According to r2SCAN+U, FePdO$_{4}$ in No. 109 has an absorptance averaged over the solar spectrum in the opaque limit of 60 %, a light transmittance τ$_{v}$ of a 10 nm layer of 40 %, a width of the hyperbolic region of 0.00 eV and an avg. Im ε$_{inter}$ for λ from 800 to 2500 nm of 20.

According to r2SCAN+rVV10, SnTe2 in Pbca has an absorptance averaged over the solar spectrum in the opaque limit of 58 %, a light transmittance τ$_{v}$ of a 10 nm layer of 33 % and an avg. Im ε$_{inter}$ for λ from 800 to 2500 nm of 12.

According to DFT-r2SCAN, Ba$_{7}$Ge$_{3}$N$_{2}$ in No. 65 has an absorptance averaged over the solar spectrum in the opaque limit of 60 %, a light transmittance τ$_{v}$ of a 10 nm layer of 33 %, a width of the hyperbolic region of 0.00 eV and an avg. Im ε$_{inter}$ for λ from 800 to 2500 nm of 8.7.

At the DFT-r2SCAN level, HfNiSi in No. 62 shows an absorptance averaged over the solar spectrum in the opaque limit of 46 %, a light transmittance τ$_{v}$ of a 10 nm layer of 23 %, a width of the hyperbolic region of 0.00 eV and an avg. Im ε$_{inter}$ for λ from 800 to 2500 nm of 33.

At the DFT-r2SCAN level, Cu3AsSe2S2 in C2 shows an absorptance averaged over the solar spectrum in the opaque limit of 66 %, a light transmittance τ$_{v}$ of a 10 nm layer of 48 %, a width of the hyperbolic region of 0.00 eV and an avg. Im ε$_{inter}$ for λ from 800 to 2500 nm of 14.

At the DFT-r2SCAN level, Sc$_{2}$IrGa$_{3}$ in No. 194 shows an absorptance averaged over the solar spectrum in the opaque limit of 47 %, a light transmittance τ$_{v}$ of a 10 nm layer of 21 %, a width of the hyperbolic region of 0.00 eV and an avg. Im ε$_{inter}$ for λ from 800 to 2500 nm of 30.

According to DFT-r2SCAN, Tl$_{3}$SbO$_{7}$ in No. 63 has an absorptance averaged over the solar spectrum in the opaque limit of 80 %, a light transmittance τ$_{v}$ of a 10 nm layer of 73 %, a width of the hyperbolic region of 0.00 eV and an avg. Im ε$_{inter}$ for λ from 800 to 2500 nm of 0.89.

At the DFT-r2SCAN level, AcFePH in P4/nmm shows an absorptance averaged over the solar spectrum in the opaque limit of 61 %, a light transmittance τ$_{v}$ of a 10 nm layer of 38 %, a width of the hyperbolic region of 0.00 eV and an avg. Im ε$_{inter}$ for λ from 800 to 2500 nm of 12.

According to r2SCAN+rVV10, Ag$_{3}$TeSe in No. 166 has an absorptance averaged over the solar spectrum in the opaque limit of 60 %, a light transmittance τ$_{v}$ of a 10 nm layer of 64 %, a width of the hyperbolic region of 1.12 eV and an avg. Im ε$_{inter}$ for λ from 800 to 2500 nm of 18.

According to DFT-r2SCAN, BaFe$_{2}$H$_{6}$ in No. 191 has an absorptance averaged over the solar spectrum in the opaque limit of 71 %, a light transmittance τ$_{v}$ of a 10 nm layer of 61 %, a width of the hyperbolic region of 0.19 eV and an avg. Im ε$_{inter}$ for λ from 800 to 2500 nm of 6.3.

According to DFT-r2SCAN, PuZn2P2 in P-3m1 has an absorptance averaged over the solar spectrum in the opaque limit of 60 %, a light transmittance τ$_{v}$ of a 10 nm layer of 41 %, a width of the hyperbolic region of 0.00 eV and an avg. Im ε$_{inter}$ for λ from 800 to 2500 nm of 18.

According to r2SCAN+rVV10, Sr$_{2}$Au$_{2}$BiSb in No. 187 has an absorptance averaged over the solar spectrum in the opaque limit of 54 %, a light transmittance τ$_{v}$ of a 10 nm layer of 18 %, a width of the hyperbolic region of 0.00 eV and an avg. Im ε$_{inter}$ for λ from 800 to 2500 nm of 8.9.

According to r2SCAN+rVV10, La4SbP3 in Pmmm has an absorptance averaged over the solar spectrum in the opaque limit of 65 %, a light transmittance τ$_{v}$ of a 10 nm layer of 48 %, a width of the hyperbolic region of 0.00 eV and an avg. Im ε$_{inter}$ for λ from 800 to 2500 nm of 10.

According to DFT-r2SCAN, Co$_{3}$NiAlGe$_{3}$ in No. 146 has an absorptance averaged over the solar spectrum in the opaque limit of 50 %, a light transmittance τ$_{v}$ of a 10 nm layer of 24 %, a width of the hyperbolic region of 0.00 eV and an avg. Im ε$_{inter}$ for λ from 800 to 2500 nm of 29.

At the r2SCAN+rVV10 level, BaSrSb$_{4}$ in No. 6 shows an absorptance averaged over the solar spectrum in the opaque limit of 55 %, a light transmittance τ$_{v}$ of a 10 nm layer of 28 %, a width of the hyperbolic region of 0.00 eV and an avg. Im ε$_{inter}$ for λ from 800 to 2500 nm of 13.

According to DFT-r2SCAN, V$_{6}$InSb in No. 200 has an absorptance averaged over the solar spectrum in the opaque limit of 43 %, a light transmittance τ$_{v}$ of a 10 nm layer of 16 % and an avg. Im ε$_{inter}$ for λ from 800 to 2500 nm of 40.

According to DFT-r2SCAN, LiEu$_{4}$B$_{3}$N$_{6}$ in No. 229 has an absorptance averaged over the solar spectrum in the opaque limit of 79 %, a light transmittance τ$_{v}$ of a 10 nm layer of 81 % and an avg. Im ε$_{inter}$ for λ from 800 to 2500 nm of 7.8.

According to r2SCAN+rVV10, La$_{2}$SbP in No. 166 has an absorptance averaged over the solar spectrum in the opaque limit of 64 %, a light transmittance τ$_{v}$ of a 10 nm layer of 48 %, a width of the hyperbolic region of 0.00 eV and an avg. Im ε$_{inter}$ for λ from 800 to 2500 nm of 11.

According to r2SCAN+rVV10, CdGa$_{4}$Bi$_{4}$S in No. 160 has an absorptance averaged over the solar spectrum in the opaque limit of 57 %, a light transmittance τ$_{v}$ of a 10 nm layer of 36 %, a width of the hyperbolic region of 0.00 eV and an avg. Im ε$_{inter}$ for λ from 800 to 2500 nm of 10.

According to DFT-r2SCAN, Ba$_{4}$PdPt$_{3}$ in No. 25 has an absorptance averaged over the solar spectrum in the opaque limit of 56 %, a light transmittance τ$_{v}$ of a 10 nm layer of 35 %, a width of the hyperbolic region of 0.00 eV and an avg. Im ε$_{inter}$ for λ from 800 to 2500 nm of 18.

At the r2SCAN+rVV10 level, Eu$_{2}$CdAs$_{2}$ in No. 36 shows an absorptance averaged over the solar spectrum in the opaque limit of 67 %, a light transmittance τ$_{v}$ of a 10 nm layer of 49 %, a width of the hyperbolic region of 0.00 eV and an avg. Im ε$_{inter}$ for λ from 800 to 2500 nm of 7.3.

According to r2SCAN+rVV10, SnTeSe$_{3}$ in No. 186 has an absorptance averaged over the solar spectrum in the opaque limit of 44 %, a light transmittance τ$_{v}$ of a 10 nm layer of 16 %, a width of the hyperbolic region of 0.00 eV and an avg. Im ε$_{inter}$ for λ from 800 to 2500 nm of 27.

At the r2SCAN+rVV10 level, AuIrTe$_{4}$ in No. 10 shows an absorptance averaged over the solar spectrum in the opaque limit of 48 %, a light transmittance τ$_{v}$ of a 10 nm layer of 20 %, a width of the hyperbolic region of 0.00 eV and an avg. Im ε$_{inter}$ for λ from 800 to 2500 nm of 19.

At the r2SCAN+rVV10 level, K$_{2}$Sc$_{2}$Sb$_{2}$O in No. 139 shows an absorptance averaged over the solar spectrum in the opaque limit of 70 %, a light transmittance τ$_{v}$ of a 10 nm layer of 55 %, a width of the hyperbolic region of 0.00 eV and an avg. Im ε$_{inter}$ for λ from 800 to 2500 nm of 4.1.